DFT results

the second intermediate in the aqueous cleavage of the Zn-O bond of Zn(OH)(H2O)2-OSn(OH)3 (a cluster model of an oxide of In, Ga, Zn or Sn, such as IGZO or ITO) by H2O2 (keeping its O-O bond), 3 further explicit waters, etchant at 1 mol/L, a path on which the metal first binds the new group; at this point: with the bond whole and a new group other than water on the metal by B3LYP-D4/C-PCM → zinc–oxygen separation along the bond to the leaving group 2.016 Å
amorphous HfO2 with one added Pt atom, charge 0, mean over cells' lowest sites by DD-PBE0 on r2SCAN geometries (remark: not checked against measurements; a learned potential made the glass; the glass settled further in some cells) → solution energy relative to an isolated Pt atom -2.78 eV
a-InGaO (In:Ga = 1:1), In atom (with a share of the trapped electrons; neighbours O at 2.12, 2.14, 2.20 and 2.25 Å; H at 1.80 Å; nearest metal In at 3.10 Å; 1.8 Å from the defect) at an O vacancy with one H 2.6 Å away (charge -1; as H on metal; the missing O was bonded to 2 In and 1 Ga; the metals nearest to the vacant site are Ga at 1.6 Å, In at 1.9 Å, In at 2.0 Å, Ga at 3.6 Å and In at 3.7 Å) by HSE06 ΔSCF on r2SCAN geometries (remark: not checked against measurements; a learned potential made the glass; metals trap two of the electrons, and in HSE06 such forms are almost never as stable as charge +1; without the cell's charged background, about 0.2 eV higher per unit of positive charge) → core-electron binding energy shift ΔCEBE of In 3d from the In mean in the defect-free film -0.61 eV
gas-phase ligand exchange CuCl + Si(CH3)3(N(CH3)2) → Cu(N(CH3)2) + SiCl(CH3)3 by ωB97X-D3(BJ) → entropy of reaction at 298 K and 1 bar 10.1 J/(mol K), zero-point energy correction to the reaction enthalpy -3.0 kJ/mol
a-InGaO (In:Ga = 1:5), O atom (bonded to 1 In and 2 Ga; 3.22 Å from the defect) at interstitial H (charge +1; as a hydroxyl; nearest metals Ga at 2.4 Å, Ga at 2.5 Å, Ga at 2.6 Å, In at 2.8 Å and Ga at 2.8 Å) by DFT (r2SCAN) (remark: not checked against measurements; a learned potential made the glass; without the cell's charged background, about 0.2 eV higher per unit of positive charge; with the core hole its sign may differ) → initial-state O 1s binding energy relative to the average for oxygen in the defect-free film 0.20 eV, initial-state O 1s core-level shift (CLS) from the same atom's binding energy in the pristine structure 0.17 eV
Ca-Si co-doped wurtzite GaN with 8.33% Ca and 8.33% Si on the cation sites, (0001) film at 0% biaxial strain, one quasi-random Ga40Ca4Si4N48 cell, uniform polarization reversal through the layered hexagonal structure by r2SCAN+rVV10 → average volume per cation in the transition-state structure 22.24 Å3, c/a ratio in the transition-state geometry 1.566, computed E_gap (at the transition state) 2.1 eV
reaction Mo((CH3)3CN)2* → Mo((CH3)3CN)* + (CH3)3CN* on Mo/Si-terminated tetragonal MoSi2(110) by r2SCAN+rVV10//rev-vdW-DF2 (remark: the same calculation in rev-vdW-DF2 missed its lab check) → barrier height from the adsorbed reactant to the transition state 1.41 eV
MgO (Fm-3m), Au-for-Mg substitution (AuMg), charge 0, spin 1/2, about D4h symmetry, nucleus: O with 5 Mg at 2.04 to 2.15 Å and 1 Au at 2.19 Å, 2.19 Å from the atom with the most spin, mean of 4 alike by DD-PBE0 on HSE06 geometries → a_iso(¹⁷O) -60.2 MHz, axial component of the ¹⁷O hyperfine tensor, (A∥ − A_iso)/2 -19.8 MHz, electric quadrupole interaction constant eQV_zz/h of O-17 -3.73 MHz, Voronoi atomic spin population ρ 0.112 electrons
GaN(10-10) with one NH2 adsorbed at each top-layer Ga site and one H at each top-layer N site, F atom (no bond to the surface; accepting 3 H bonds from N) of reacted HF (split into F (with no bond to the surface) and H (on N)), coverage 1.01 per nm² by HSE06 ΔSCF on r2SCAN+rVV10 geometries (remark: its lab check passed, but had no case like this; other products may be lower) → F 1s binding energy (referenced to the vacuum level of the adsorbate-free surface, calibrated to one measured line) 686.69 eV
amorphous multicomponent oxide with In, Ga and Zn cations in a mole ratio of 2:3:1, O atom (bonded to 2 In and 1 Ga; 3.74 Å from the defect) at an O vacancy (charge 0; the missing O was bonded to 1 In and 2 Ga; nearest metals Ga at 1.6 Å, In at 1.7 Å, Ga at 2.8 Å, Ga at 3.2 Å and Ga at 3.6 Å) by LAK on r2SCAN geometries (remark: such values missed their lab check; a learned potential made the glass; includes a lasting rearrangement of the glass) → ¹⁷O quadrupolar coupling constant C_Q 4.94 MHz
the gas-phase dissociative ionization e⁻ + W(CO)5(py) → W(CO)5 + pyridine⁺ + 2 e⁻, py: pyridine by B2GP-PLYP-D3(BJ)//ωB97X-D3(BJ) (remark: not checked against measurements) → thermodynamic threshold (T = 0 K) 10.97 eV
amorphous In-Zn oxide (In:Zn = 2:1), 96 O atoms, defect-free, quenched sample 3 by DFT (r2SCAN) (remark: not checked against measurements; a learned potential made the glass) → σ of the initial-state O 1s CLS over atoms 0.34 eV, minimum initial-state O 1s binding energy shift relative to the mean -0.97 eV, maximum initial-state O 1s binding-energy shift relative to the mean over these atoms 0.76 eV
N added to a regular Si-Si bond near the interface of SiO2 on Si-strained Si0.5Ge0.5(001), 1.6 Å into the Si0.5Ge0.5 from interface 1 by HISS (remark: one site in one model; shallow levels aren't counted; the defect moves or rebonds away from this site; its rebonding leaves an atom further out short of a bond) → thermodynamically stable charge state for EF at the Si0.5Ge0.5 valence band maximum 1 e, stable charge q at the Si0.5Ge0.5 conduction-band edge Fermi level position -1 e
the reaction cyclo[CH(O)CHCH2CH2CHCH]* → chd* + O* on Rh(100), chd: 1,3-cyclohexadiene by r2SCAN+rVV10//rev-vdW-DF2 (remark: not checked against measurements) → reaction energy with each species adsorbed separately -0.70 eV
gas-phase oxidative addition IrCp + HCl → IrHCpCl by ωB97M-V//ωB97X-D3(BJ) (remark: this method missed its lab check on transition metals' reaction enthalpies; strong spin-orbit coupling is left out) → ΔH_rxn at 298 K -335.3 kJ/mol, free enthalpy of reaction ΔrG at 100 °C and 1 bar -273.2 kJ/mol, free enthalpy of reaction ΔrG at 200 °C and 1 bar -256.3 kJ/mol, free enthalpy of reaction ΔrG at 300 °C and 1 bar -239.4 kJ/mol, free enthalpy of reaction ΔrG at 400 °C and 1 bar -222.6 kJ/mol
monoclinic HfO2 (P21/c), Ca on Hf's site next to S on O's site, charge -1, spin 1/2, on the O site with 3 Hf at a mean 2.08 Å, about C1 symmetry, nucleus: O with 2 Hf at 1.97 to 2.03 Å and 1 Ca at 2.22 Å, 3.11 Å from the atom with the most spin by hybrid DFT (HSE06) (remark: this charge is never the stable one) → ¹⁷O A-tensor eigenvalue of smallest magnitude -2.99 MHz, ¹⁷O principal hyperfine coupling constant (middle by magnitude) -3.06 MHz, ¹⁷O HFC principal value Aii (greatest in magnitude) -11.2 MHz, core spin-polarisation contribution to A_iso(¹⁷O) 2.04 MHz
reaction AlH3(N(CH3)3)* → AlH2(N(CH3)3)* + H* on Al-terminated Al3Ta(110) precovered with 17.2 Al per nm², 1.4 nm² cell by rev-vdW-DF2 → length of the breaking Al-H bond in the transition state 2.48 Å, modulus of the imaginary harmonic frequency of the transition structure on a rigid slab 264 cm⁻¹, net Bader charge of the adsorbate at the transition state -1.24 e, ΔZPE‡ (forward) -0.05 eV
clean In0.5Ga0.5As(110), surface In atom (bonded to 2 As, and to F and Cl of the adsorbate; 0.7 Å below the adsorbate-free surface's top heavy atom) beside reacted ClF3 (split into Cl (on As and In), F (on Ga), F (on In) and F (on Ga and In)), coverage 0.69 per nm² by r2SCAN ΔSCF on r2SCAN+rVV10 geometries (remark: its lab check passed, but had no case like this; the alloy is an ordered stand-in; other products may be lower) → In 3d5/2 core-level shift with respect to the substrate line 0.61 eV, initial-state In 3d5/2 chemical shift referenced to the substrate signal 0.24 eV, final-state relaxation term in BE(In 3d5/2) − BE(substrate In 3d5/2) 0.37 eV
gas-phase reaction Rh(Me-amd)(CO) + HI → RhH(Me-amd)I(CO), Me-amd: N,N'-dimethylacetamidinate by ωB97X-D3(BJ) → Hirshfeld charge of the rhodium atom in the product 0.35 e
β-Si3N4 (P63/m), C-for-Si substitution paired with a Ti-for-Si substitution (CSi–TiSi), charge +1, spin 1/2, about C1 symmetry, nucleus: Si with 4 N at 1.72 to 1.73 Å, 1.72 Å from the atom with the most spin, the lower in isotropic coupling's size of 2 such by hybrid DFT (HSE06) → Voronoi atomic spin population ρ 0.011 electrons, atomic s spin population ρs (PAW sphere) -0.003 electrons, spin-up minus spin-down p occupation in the atom's PAW sphere -0.006 electrons, Nd↑ − Nd↓ in the atom's PAW sphere 0.010 electrons
cubic BN, O-for-N substitution paired with a B vacancy (ON–VB), charge -1, spin 1/2, about Cs symmetry, nucleus: N with 4 B at 1.56 to 1.59 Å, 2.44 Å from the atom with the most spin by DD-PBE0 on HSE06 geometries → a_iso(¹⁴N) 7.07 MHz, dipolar hyperfine coupling T of ¹⁴N (A∥ = A_iso + 2T) 2.34 MHz, ¹⁴N nuclear quadrupole coupling constant 0.08 MHz, Voronoi atomic spin population ρ 0.036 electrons
LaAlO3 (amorphous), one Ar atom by transition-state theory on r2SCAN+rVV10 (remark: not checked against measurements; a learned potential made the glass; uncertain by an order of magnitude or more; a real film may be far more permeable; in some cells one of the path's saddles is unconfirmed, so the barrier may be too low) → common logarithm of the infinite-dilution permeability in mol m⁻¹ s⁻¹ Pa⁻¹ at T = 25 °C (median of 5 supercells) -70.4, common logarithm of the infinite-dilution permeability in mol m⁻¹ s⁻¹ Pa⁻¹ at T = 200 °C (median of 5 supercells) -49.7, common logarithm of the infinite-dilution permeability in mol m⁻¹ s⁻¹ Pa⁻¹ at T = 400 °C (median of 5 supercells) -39.2
an extra Zn atom in amorphous Si2N2O, charge +1, Fermi level at mid-gap, mean over cells' lowest sites by HSE06 on r2SCAN geometries (remark: not checked against measurements; a learned potential made the glass; the guest binds to a flaw of the glass in some cells) → solution energy relative to an isolated Zn atom 0.74 eV
subsurface H interstitial at the Si-terminated TaSi2(10-12) surface, the most weakly bound atom of an adsorbed layer of 9.8 H atoms/nm² (10 per cell), with the others left on the surface, most stable site 2.15 to 4.3 Å deep by rev-vdW-DF2 → lowest of the three vibrational frequencies of H (host atoms fixed) 540 cm⁻¹, H vib. freq. (fixed host, 2nd highest of 3 modes) 1099 cm⁻¹, wavenumber ν̃ of the highest of three localised hydrogen vibrations in a static lattice 1465 cm⁻¹